DFT results

r²SCAN+rVV10 predicts that Li2InAlTeSe3 (Pc) has a theoretical band-gap energy of 2.4 eV.
r²SCAN predicts that Zn2V2O7 (P21/c) has a theoretical band-gap energy of 3.2 eV.
HSE06 predicts that RbSbS3 (Pca21) has a theoretical band-gap energy of 2.7 eV.
HSE06 gives LiSbS2 (Pnma) a theoretical band-gap energy of 2.4 eV.